{"compound": "NaGdTeS", "space_group": "R3m", "method": "r²SCAN+rVV10", "mean Bader charge (Na) [e]": 0.86, "mean Bader charge (Gd) [e]": 1.84, "mean Bader charge (Te) [e]": -1.27, "mean Bader charge (S) [e]": -1.42}
{"compound": "C8H11N9O5", "space_group": "P21/m", "method": "r²SCAN+rVV10", "mean Bader charge (C) [e]": 0.85, "mean Bader charge (H) [e]": 0.26, "mean Bader charge (O) [e]": -0.78, "mean Bader charge (N) [e]": -0.64}
{"compound": "tetragonal thallium monoselenide", "method": "r²SCAN+rVV10", "mean Bader charge (Tl) [e]": 0.65, "mean Bader charge (Se) [e]": -0.65}
{"compound": "Y3PtZn3", "space_group": "Imm2", "method": "DFT-r2SCAN", "mean Bader charge (Y) [e]": 1.58, "mean Bader charge (Pt) [e]": -1.81, "mean Bader charge (Zn) [e]": -0.97}
{"compound": "C14H18N2Ni2O14", "space_group": "P-1", "method": "r²SCAN+U+rVV10", "mean Bader charge (N) [e]": -1.31, "mean Bader charge (H) [e]": 0.46, "mean Bader charge (Ni) [e]": 1.36, "mean Bader charge (C) [e]": 0.65, "mean Bader charge (O) [e]": -1.26}
{"compound": "TaW4Mo3", "space_group": "Pmmm", "method": "DFT-r2SCAN", "mean Bader charge (Ta) [e]": 0.74, "mean Bader charge (W) [e]": -0.23, "mean Bader charge (Mo) [e]": 0.06}
{"compound": "TbBi2O4Cl", "space_group": "P4/mmm", "method": "DFT-r2SCAN", "mean Bader charge (Tb) [e]": 2.25, "mean Bader charge (Bi) [e]": 1.89, "mean Bader charge (O) [e]": -1.31, "mean Bader charge (Cl) [e]": -0.78}
{"compound": "SrZnSb", "space_group": "C2/m", "method": "r²SCAN+rVV10", "mean Bader charge (Sr) [e]": 1.39, "mean Bader charge (Zn) [e]": -0.06, "mean Bader charge (Sb) [e]": -1.33}
{"compound": "dititanium trioxide", "space_group": "Cm", "method": "r²SCAN+U", "mean Bader charge (Ti) [e]": 2.03, "mean Bader charge (O) [e]": -1.35}
{"compound": "KNpO2(CO3)", "space_group": "P63/mmc", "method": "r²SCAN+U", "mean Bader charge (K) [e]": 0.89, "mean Bader charge (Np) [e]": 2.63, "mean Bader charge (C) [e]": 2.36, "mean Bader charge (O) [e]": -1.18}
{"compound": "Ca8Ru3N8", "space_group": "C2/m", "method": "DFT-r2SCAN", "mean Bader charge (Ca) [e]": 1.45, "mean Bader charge (Ru) [e]": 0.28, "mean Bader charge (N) [e]": -1.55}
{"compound": "C16H24N6O8", "space_group": "P-1", "method": "r²SCAN+rVV10", "mean Bader charge (C) [e]": 0.59, "mean Bader charge (H) [e]": 0.25, "mean Bader charge (O) [e]": -1.26, "mean Bader charge (N) [e]": -0.89}